Bi/1H-TaS₂ monolayer with one upper-face S monovacancy (one Bi atom, no substrate), relaxed adsorption geometry, approach from above | rev-vdW-DF2 | QB(Bi): 0.30 e | Hirshfeld spin moment of Bi: 0.00 μ_B | total magnetization: 0 μ_B | shortest Bi-Ta distance: 3.05 angstrom
Si [#227], cleavage fracture on a (100) plane decorated with Bi_Si substitutional defects, Bi coverage 1.69 atoms nm⁻² or 1 per 4 primitive 1×1 cells, no net cell charge, cleavage through a 1.36 Å interlayer gap, Bi on the relaxed free surface after separation | r2SCAN | net Bader charge of bismuth: 0.09 e | minimum Bi-Si distance: 2.682 angstrom | z(Bi) − z(topmost host atom): 0.57 angstrom | Bi magnetic moment: 0.03 μ_B
AlN [#186], bismuth on a nitrogen site at an I2-type (0001) stacking fault, net charge 0 e | r2SCAN | bismuth Bader net charge at the nearest site to the fault plane: -2.10 e | shortest interatomic distance from Bi at the site adjacent to the fault plane (closest site): 2.388 angstrom | Q_Bader(Bi), far from the fault: -2.14 e | Bi nearest-neighbour distance far from the fault plane: 2.392 angstrom | V_rel (far from the fault): 26.1 Å3
one Bi atom on suspended single-layer 1H-WS₂ with a vacancy cluster of one W plus its six nearest-neighbour S atoms, at the relaxed adatom position | r2SCAN+rVV10 | QB(Bi): -0.27 e | Hirshfeld spin moment of Bi: 0.02 μ_B | total magnetization: 1 μ_B | shortest Bi-W distance: 3.00 angstrom